Simulation summary

compound & space group & case & functional & remark & result \\
\hline
Cr3 Mn3 O8 & C2/m & vanadium-on-Cr substitution (site 1 of 2), 1/6 substitution & N12 & not the ground state; doubtful: the moment doesn't fit the electron count, so bands are partly filled on this k-mesh & total spin moment m$_{s}$ of the cell 39.84 μB; maximum local spin moment 4.275 μB \\
(010) Ag1 Cd1 In1 Se3 surface & Cm & film 4.3 angstroms in thickness & HSE12s & - & computed minimum direct band gap 2.436 eV \\
TaW3Mo4 & Immm & (010) surface, 8.9 Å film & PBEsol & - & surface formation energy 3.26 J/m2 \\
ordered In$_{0.5}$Al$_{0.5}$S & C2 & - & PBEsol & - & hole eff. mass (directional harmonic avg.) 1.185 m_0; G$_{Hill}$ 8.12 GPa; E$_{VRH}$ 18.42 GPa; VRH Poisson's ratio 0.135; polycrystalline longitudinal sound velocity 2.397 km s⁻¹ \\
Pb8 S1 Se6 Te1 & Cmmm & neutral v$_\text{Pb}$ (next to 1 S and 5 Se), pure-element reservoirs, 32-atom supercell & PBEsol & - & formation energy 2.29 eV \\
(110) In1 Ni1 Ti1 Zn1 surface & F-43m & film 4.4 angstroms in thickness & PBEsol & - & vacuum work function 4.47 eV \\
Br2 Cl4 Rb2 Te1 & I4/mmm & - & PBEsol & - & mean atomic volume 31.3 Å3/atom \\
C11 N1 Si10 W2 & P1 & - & r2SCAN+rVV10 & - & density of states within about 0.4 eV of the Fermi energy 0.395 states/eV per atom \\
Fe1 Zn1 & P4/mmm & - & r²SCAN & - & mean atomic volume 12.5 Å3/atom \\
Cu1 Pt5 & Cmmm & - & r²SCAN & - & E$_{f}$ -0.10 eV atom⁻¹ \\
Ca1 In2 Ni2 & P-1 & - & PBEsol & - & density of states within about 0.4 eV of the Fermi energy 0.654 states/eV per atom; G$_{Hill}$ 26.76 GPa; E$_{VRH}$ 71.52 GPa; VRH Poisson's ratio 0.337; polycrystalline longitudinal sound velocity 4.068 km s⁻¹; aggregate shear-wave velocity V$_{S}$ 2.020 km s⁻¹ \\
h-YInO$_{3}$ & - & Pb$_\text{Y}$ (site 2 of 2), 1/6 substitution & MS2 & - & total spin moment m$_{s}$ of the cell 0.963 μB; maximum local spin moment 0.248 μB \\